crystal  symmetry  system  functional  E_surf [J/m²]
Sn2SeS  P21/m  (100) surface  r2SCAN+rVV10  0.3